Simulation summary

Task: estimate the DFT-PBEsol result for Mg2Sn5 (P4/mbm).
Answer: E_f -0.11 eV per atom

Task: estimate the MACE-MPA-0 (machine-learned potential) result for FeNiGa6 (Pmn21).
Answer: E_f -0.23 eV per atom

Task: estimate the PET-OMAD-S (machine-learned potential) result for ordered In0.75Al0.25Sb (Amm2).
Answer: E_f -0.08 eV per atom

Q: What does HSE06+D3(BJ) give for ordered PdSe1.5S0.5 (P-3m1)?
A: The E_f is -0.33 eV per atom.

Q: What does DFT-r2SCAN give for ordered Cs1.5Rb0.5CdPb (Pm)?
A: The E_f is -0.28 eV per atom.

Q: What does PET-MAD-S 1.6 (machine-learned potential) give for Ti5Rh4Pd (P4/mmm)?
A: The E_f is -0.74 eV per atom.

Q: What does DFT (LDA) give for Li4SnPbS4Se2 (Cm) (remark: doubtful: it includes the strain energy of another functional's geometry)?
A: The E_f is -0.84 eV per atom.

Task: estimate the DFT-HSE06 result for YScAuAg (F-43m) (remark: doubtful: it includes the strain energy of another functional's geometry).
Answer: E_f -0.59 eV per atom

Task: estimate the PET-OMAD-S (machine-learned potential) result for Y2Sc2AlN5 (C2/m).
Answer: E_f -1.72 eV per atom

Task: estimate the DFT-r2SCAN result for Sr6Ca6SnSi5 (P-6).
Answer: E_f -0.54 eV per atom

Task: estimate the DFT-PBEsol result for ZnGa2S2Se2 (P1).
Answer: E_f -0.68 eV per atom

Q: What does rVV10 give for Sb2SSeTe (Cm)?
A: The E_f is -0.22 eV per atom.